2H-WS2, vacancy-nitrogen pair (Va_S–N_S), 2H structure, lattice parameters fixed at measured values, net charge -1 by r2SCAN meta-GGA (remark: such values missed their lab check, which had only other elements) -> initial-state W 4f BE shift vs. pristine bulk (one atom, 3.4 Å from defect center) -0.55 eV, initial-state W 4f BE shift vs. pristine bulk (one atom, 3.5 Å from defect center) -0.43 eV, initial-state S 2p core-level binding energy shift relative to the pristine crystal, averaged over 2 atoms at 4.1 Å from the defect center (lower value of 2 inequivalent site types at that distance) -0.46 eV, initial-state S 2p core-level binding energy shift relative to the pristine crystal, averaged over 2 atoms at 4.1 Å from the defect center (higher value of 2 inequivalent site types at that distance) -0.38 eV, initial-state S 2p BE shift vs. pristine bulk (one atom, 4.6 Å from defect center) -0.37 eV, initial-state S 2p BE shift vs. pristine bulk (one atom, 4.7 Å from defect center) -0.45 eV
O vacancy near the interface between monoclinic HfO2(001) and amorphous SiO2, HfO2 on top, 0.2 Å into the monoclinic HfO2 from interface 1, total charge +1, reaction: H in the O vacancy → the vacancy + H on a nearby anion by r2SCAN meta-GGA (remark: one path at one site in one model; not checked against measurements) -> energy change of the reaction (products minus reactants) 1.62 eV
CH2CHCH* -> CHCHCH* + H* on RhSi(011) with the MnP structure, Si-terminated, in the b < a < c setting by RPBE//rev-vdW-DF2 -> transition-state energy relative to the adsorbed reactant 0.80 eV
rock salt AlN with In on 16.7% of the cation sites, stress-free, one quasi-random Al40In8N48 cell by DFT (PBEsol) (remark: the same calculation in r2SCAN+rVV10 missed its lab check) -> E − E_wz 372.6 meV per formula unit
AlAs in F-43m, interstitial H at the intrinsic stacking fault on (111), charge +1 by r2SCAN meta-GGA (remark: not checked against measurements) -> minimum segregation energy over sites in the planar fault, for the side of the polar fault on which the defect has the lower energy, negative if bound to the fault -0.040 eV
argon–antimony neutral-atom pair in isolation, lowest state found, referenced to the free atoms by scalar-relativistic r2SCAN (remark: not checked against measurements) -> pair interaction energy at an interatomic distance of 0.6 Å 976.6 eV, pair interaction energy at an interatomic distance of 0.7 Å 581.7 eV, pair interaction energy at an interatomic distance of 0.8 Å 362.1 eV, pair interaction energy at an interatomic distance of 0.9 Å 237.5 eV, pair interaction energy at an interatomic distance of 1 Å 161.1 eV, pair interaction energy at an interatomic distance of 1.1 Å 111.4 eV
AlMe3 adsorbed on GaN(0001), with three Cl for every four top Ga atoms, coverage 0.95 per nm², intact by HSE06-D3//r2SCAN+rVV10 (remark: not checked against measurements; the slab has an unscreened polarization field; counts from the monomer, though the vapour can be largely dimers; at best metastable, as a reacted form is lower in r2SCAN+rVV10; a bond of the surface opens) -> adsorbate binding energy E_b (more negative = stronger binding) -1.10 eV
Mo-substituted SnO2 (P42/mnm, Sn-site dopant fraction x = 6.25%, N_Mo = 1.7×10²¹ cm⁻³), neutral dopants in a periodic supercell, undoped r2SCAN lattice parameters, without SOC by LAK on r2SCAN geometries (remark: the same calculation in HSE06 missed its lab check; other states lie between the host-like edges) -> calculated change in E_g with doping (host-like valence edge to host-like conduction edge) 0.214 eV
Ca5Si3 in #140, geometry optimized at the r²SCAN level by LAK (remark: the structure isn't fully relaxed; its Fermi surface is small, so slight doping could change this greatly) -> ballistic conductance per unit area across the (001) plane 0.0293 ×10¹⁵ S/m², ballistic conductance per unit area across the (100) plane 0.0320 ×10¹⁵ S/m², ballistic conductance per unit area across the (110) plane 0.0322 ×10¹⁵ S/m², ballistic conductance per unit area across the (101) plane 0.0320 ×10¹⁵ S/m², ballistic conductance per unit area across the (111) plane 0.0322 ×10¹⁵ S/m²
gas-phase reaction Hf(NMe2)4 + NH3 → Hf(NH2)(NMe2)3 + HNMe2 by CCSD(T)//PBE0-D3(BJ) (remark: not checked against measurements; the barrier from the reactants' complex may be much higher) -> one-step activation enthalpy at 298 K relative to the separated reactants 8.2 kJ/mol
Ir(111), with a quarter layer of O in fcc hollows (2×2), etch step *Ir + *OH + HCl(g) → *Ir-Cl + H2O(g) (HCl turning OH into H2O; once the site has reacted with 1 HCl), 1.02 nm² slab cell by r2SCAN+rVV10 (remark: not checked against measurements) -> ΔE_r from isolated reactants to desorbed products -0.86 eV, best-site net reaction energy including product desorption, relative to the separated reactants -1.07 eV, reaction energy from the separated reactants to the adsorbed products, before desorption -1.99 eV
amorphous InGaZnO4 generated with a cooling rate of 3 K/ps, Ga atom (bonded to 4 O; 2.00 Å from the defect) at an O vacancy (charge +2; the missing O was bonded to 2 Ga and 1 Zn; nearest metals Ga at 1.9 Å, Zn at 1.9 Å, Ga at 2.0 Å, Zn at 3.2 Å and Zn at 3.3 Å) by r2SCAN meta-GGA (remark: such values missed their lab check; a learned potential made the glass; the sign means little, as η is near 1) -> C_Q (e²qQ/h) of ⁷¹Ga -29.4 MHz, EFG tensor asymmetry 0.97